[PBE0-D3(BJ)] gas-phase reaction AlCl2(iPr-amd) → AlCl2 + iPr-amd, iPr-amd: N,N'-diisopropylacetamidinato: initial-state Al-N bond length for the ligand that is lost = 1.893 Å, total Mayer-Wiberg bond order to the leaving ligand = 1.00, net Bader charge on the leaving group in the reactant = -0.78 e, vertical electronic dissociation energy (unrelaxed fragments) = 563 kJ mol⁻¹
[PBE0-D3(BJ)] the gas-phase reaction AlMe3(NH2Me) → AlMe3 + MeNH2: initial-state Al-N bond length for the ligand that is lost = 2.066 Å, total Mayer-Wiberg bond order to the leaving ligand = 0.39, relaxed force constant of the bond that breaks = 104 N/m, net Bader charge on the leaving group in the reactant = 0.02 e, vertical electronic dissociation energy (unrelaxed fragments) = 140 kJ mol⁻¹
[PBE0-D3(BJ)] the gas-phase reaction AlCl3(NH3) → AlCl3 + NH3: initial-state Al-N bond length for the ligand that is lost = 1.994 Å, total Mayer-Wiberg bond order to the leaving ligand = 0.41, relaxed force constant of the bond that breaks = 146 N/m, net Bader charge on the leaving group in the reactant = 0.04 e, vertical electronic dissociation energy (unrelaxed fragments) = 196 kJ mol⁻¹
[PBE0-D3(BJ)] gas-phase reaction AlEt3(NHMe2) → AlEt3 + HNMe2: initial-state Al-N bond length for the ligand that is lost = 2.070 Å, total Mayer-Wiberg bond order to the leaving ligand = 0.40, relaxed force constant of the bond that breaks = 104 N/m, net Bader charge on the leaving group in the reactant = 0.02 e, vertical electronic dissociation energy (unrelaxed fragments) = 156 kJ mol⁻¹
[PBE0-D3(BJ)] gas-phase reaction AlH(NMe2)2 → AlH(NMe2) + NMe2: initial-state Al-N bond length for the ligand that is lost = 1.777 Å, total Mayer-Wiberg bond order to the leaving ligand = 0.90, relaxed force constant of the bond that breaks = 376 N/m, net Bader charge on the leaving group in the reactant = -0.80 e, vertical electronic dissociation energy (unrelaxed fragments) = 379 kJ mol⁻¹